[r2SCAN] Pb2Pd3Te [Cmcm, no. 63]: D_calc = 10.86 g/cc, energy relative to competing phases = 34 meV/atom, cohesive energy Ec = 3.71 eV/atom, electronic density of states at the Fermi level N(EF) = 0.44 per eV per atom
[r2SCAN+rVV10] Ge3SbTe6 [P21/m, no. 11]: D_calc = 6.22 g/cc, energy relative to competing phases = 99 meV/atom, cohesive energy Ec = 2.96 eV/atom, electronic density of states at the Fermi level N(EF) = 0.22 per eV per atom